At the r2SCAN meta-GGA level, LiFeSiO4 in Pna21 shows a ρ of 2.22 g cm⁻³, an E_hull (compound itself excluded from the hull) of 83 meV atom⁻¹ and a cohesion energy of 5.53 eV/atom.
At the vdW-DF-cx level, AsSeS in C2/m shows a mean atomic volume of 21.8 Å³/atom.
According to r2SCAN meta-GGA, MgGa2GeN4 in I-42m has a ρ of 5.27 g cm⁻³, an E_hull (compound itself excluded from the hull) of 24 meV atom⁻¹ and a cohesion energy of 4.47 eV/atom.
At the r2SCAN meta-GGA level, ZrSnSe4 (10-14) in P-3m1 shows a specific surface energy of 0.32 J/m2.
According to r2SCAN+rVV10, Ca(N3)2 in Fddd has a maximum acousto-optic figure of merit M_2 for longitudinal waves of 9.32 10⁻¹⁵ s³/kg, a maximum Brillouin figure of merit n⁷p²/(ρv) of 732 10⁻⁹ m² s/kg, a pressure dependence of the mean index of refraction d⟨n⟩/dP of 10.57 10⁻³ per GPa and a stress-optical constant C_max of 18.04 per TPa.
At the r2SCAN+rVV10 level, RbTbZnTe3 (1 3 0) in Cmcm shows a specific surface energy of 0.38 J/m2.
According to r2SCAN with the gap of HSE06, with independent particles, NiGaAlO4 in Imma has a film k at 248 nm of 0.30 and a thin-film refractive index (n) at λ = 248 nm of 2.19.
According to r2SCAN meta-GGA, TiRuO4 (0 1 0) in Cmmm has a work function of 5.73 eV.